Simulation summary

Within WC, NaIBr2 [P63/mmc, no. 194] is found to have a V/N of 38 Å^3/atom.